We ran PBEsol on HfRu2TiO8 (space group Cmmm) and found that its bulk modulus K is 241 GPa.
When YZrZnCd (space group I4/mmm) is calculated with PET-MAD-S 1.6 (machine-learned potential), the polycrystalline shear wave velocity is 1.593 km/s and the θ_D^el is 191.0 K.
We ran AM05 on ZrWCoSi2 (space group I-4m2) and found that its DOS near E_F (about ±0.2 eV) is 0.887 states/eV per atom, its electron spin polarization in an energy window around E_F is -32.63 % and its largest atomic spin magnetic moment is 0.819 μ_B.
We ran PET-MAD-S 1.6+D3(BJ) (machine-learned potential) on In4TeSe2S (space group Cm) (-4.5% biaxial strain in the (100) plane) and found that its strain-induced change in total energy is 32.65 meV per atom and its mean in-plane normal stress in the tension-positive convention is -4.297 GPa.
We ran r2SCAN on ZrGeO4 (space group I41/amd) and found that its electron band mass is 0.66 m_e.
We ran HSE06 on rhombohedral GdScO₂ (space group R-3m) (at p = 4 GPa) and found that its computed E_gap is 0.00 eV.
We ran r2SCAN on trigonal CsInW₂O₈ (space group P-3m1) (-2% (10-10) biaxial strain) and found that its lowest zone-center optical phonon frequency (negative if imaginary) is -48.50 cm-1, its ε_∞ (isotropic average) is 2.744 and its directionally averaged long-wavelength refractive index is 1.657.
When hexagonal Hf₂ScN (space group P6₃/mmc) (uniaxial strain ε = -1.2% along [11-20]) is calculated with PET-OMAD-S (machine-learned potential), the average volume per atom is 17.0 Å³ per atom.
When Ti2InN (space group R3m) is calculated with AM05, the DOS near E_F (about ±0.2 eV) is 0.563 states/eV per atom and the mean Fermi speed is 2.701 10⁵ m/s.
We ran PBEsol on tetragonal ZnInAlS₄ (space group I-4) (-3% (100) biaxial strain) (remark: without LO-TO splitting) and found that its highest Γ-point phonon frequency is 457 cm-1.
We ran r2SCAN on tetragonal Hf₂ZrCN₂ (space group I4mm) and found that its enthalpy of formation is -1.70 eV per atom.
We ran PBEsol on trigonal LaAuZnAs₂ (space group P3m1) (remark: doubtful: the cell is unstable against strain in DFT) and found that its stiffness matrix element C11 is 141.2 GPa, its stiffness matrix element C12 is 51.94 GPa, its stiffness matrix element C13 is 46.87 GPa, its stiffness matrix element C33 is 129.6 GPa and its stiffness matrix element C44 is -41.49 GPa.
When tetragonal V₄Cr (space group I4/m) is calculated with HSEsol, the average volume per atom is 12.3 Å³ per atom.
We ran HSE06 on tetragonal YNi₂Si₂ (space group I4/mmm) (+1% (110) biaxial strain) and found that its DOS near E_F (about ±0.2 eV) is 0.425 states/eV per atom, its strain-induced change in total energy is 2.314 meV per atom and its mean in-plane normal stress in the tension-positive convention is 2.378 GPa.
When orthorhombic InGa₃AlP₅ (space group Imm2) is calculated with PBEsol, the v_L (polycrystal) is 5.990 km/s, the polycrystalline shear wave velocity is 3.402 km/s and the θ_D^el is 407.1 K.
When cubic LaAlH₆ (space group Fm-3m) is calculated with HSE06, the computed minimum direct energy gap is 3.823 eV.